- LaGeN2F (space group Cmcm), -0.8% uniaxial strain along [100]: HSE06 (remark: without LO-TO splitting) highest zone-center phonon frequency 994 cm⁻¹
- L21 SnCo₂Sc: r2SCAN formation energy -0.4 eV per atom
- PrNi2SiGe (space group Cmcm): PET-OMat-S (machine-learned potential) (remark: not the ground state) lowest optical phonon at the zone centre (negative if imaginary) 81.92 cm⁻¹
- tetragonal ZnAu₂GeSe₄ (space group #82): LDA volume 23 Å³ per atom